Simulation summary

Crystal & Symmetry & System & Method & Remark & Result \\
\hline
Ru & #194 & zinc atoms randomly occupying ruthenium lattice sites, c = 6.2/100 per lattice site & r2SCAN on PBEsol geometries & - & estimated relative weight of Ru states in the Fermi-level PDOS 99 %; estimated relative weight of Zn states in the Fermi-level PDOS 1 % \\
a-In–Ga–Zn–O with cation ratio In:Ga:Zn = 10:1:1 & - & In atom (bonded to 5 O; 3.55 Å from the defect) at an O vacancy holding one H (charge +1; as H on metal; the missing O was bonded to 3 In and 1 Ga; nearest metals Ga at 1.9 Å, In at 2.3 Å, In at 2.5 Å, In at 2.8 Å and In at 3.5 Å) & LAK on r2SCAN geometries & such values missed their lab check, which had only other elements; a learned potential made the glass & C_Q (e²qQ/h) of ¹¹⁵In -353 MHz \\
a-In–Ga–Zn–O with cation ratio In:Ga:Zn = 2:1:3 & - & O atom (bonded to 1 In and 2 Zn; 2.97 Å from the defect) at an O vacancy holding one H (charge +1; as H on metal; the missing O was bonded to 1 Ga and 3 Zn; nearest metals Zn at 1.8 Å, Zn at 2.0 Å, Zn at 2.3 Å, Ga at 2.9 Å and Zn at 3.4 Å) & HSE06 on r2SCAN geometries & such values missed their lab check; a learned potential made the glass & ¹⁷O NMR quadrupolar coupling parameter C_Q 5.52 MHz \\
initially bare Pd(111), after adsorbing 15.3 F per nm² & - & 0.79 nm² cell & r2SCAN+rVV10 & a rebuilt layer, which a real surface needn't reach; its electronic state is in doubt; r2SCAN+rVV10's magnetism here may be an artefact & Q_Bader (mean, before modification) of surface Pd that ends up bonded to 1 added F -0.01 e; average Bader charge on surface Pd atoms with 1 added F, after surface modification 0.23 e; avg. Pd-Pd back bond length, surface before modification, intact bonds, surface Pd with 1 added F 2.752 angstrom; average length of the unbroken Pd–Pd back bonds after surface modification, for surface Pd atoms with 1 added F attached 2.760 angstrom \\